According to HSE06+D3(BJ), tetragonal EuOBr in No. 129 has a max. atomic spin moment ms of 5.913 Bohr magnetons.